Simulation summary

When orthorhombic Ca2Pt2Cd (space group Immm) is calculated with r2SCAN with spin–orbit coupling (remark: not checked against measurements), the G/A (ballistic) across (001) is 0.338 ×10¹⁵ S/m², the G/A (ballistic) across (100) is 0.534 ×10¹⁵ S/m², the G/A (ballistic) across (010) is 0.476 ×10¹⁵ S/m², the G/A (ballistic) across (110) is 0.522 ×10¹⁵ S/m², the G/A (ballistic) across (101) is 0.531 ×10¹⁵ S/m² and the G/A (ballistic) across (011) is 0.446 ×10¹⁵ S/m².
When orthorhombic LiIr3 (space group Imm2) is calculated with HSE (remark: not checked against measurements), the G/A (ballistic) across (111) is 1.08 ×10¹⁵ S/m² and the orientation-averaged ballistic conductance per unit area is 0.946 ×10¹⁵ S/m².
When YCoGe2 (space group Cmcm) is calculated with GGA-PBEsol (remark: not checked against measurements), the G/A (ballistic) across (001) is 0.710 ×10¹⁵ S/m², the G/A (ballistic) across (100) is 0.613 ×10¹⁵ S/m², the G/A (ballistic) across (010) is 0.317 ×10¹⁵ S/m², the G/A (ballistic) across (110) is 0.602 ×10¹⁵ S/m², the G/A (ballistic) across (101) is 0.676 ×10¹⁵ S/m² and the G/A (ballistic) across (011) is 0.696 ×10¹⁵ S/m².
When orthorhombic CaAu2 (space group Imma) is calculated with GGA-PBEsol (remark: not checked against measurements), the G/A (ballistic) across (111) is 0.523 ×10¹⁵ S/m² and the orientation-averaged ballistic conductance per unit area is 0.489 ×10¹⁵ S/m².
We ran GGA-PBEsol on CaCu9Cd2 (space group P4/mbm) (r2SCAN structure) and found that its G/A (ballistic) across (001) is 0.597 ×10¹⁵ S/m², its G/A (ballistic) across (100) is 0.708 ×10¹⁵ S/m², its G/A (ballistic) across (110) is 0.689 ×10¹⁵ S/m², its G/A (ballistic) across (101) is 0.634 ×10¹⁵ S/m² and its G/A (ballistic) across (111) is 0.664 ×10¹⁵ S/m².